Simulation summary

* trimethylindium on a clean palladium (111) surface, coverage 0.95 per nm², reacted: split into InCH3 (on Pd) and 2 × CH3 (on Pd), 2 In-C bonds opened: r²SCAN+rVV10 min. d(In–Pd), adsorbate In to surface Pd 2.58 angstrom, min. d(C–Pd), adsorbate C to surface Pd 2.03 angstrom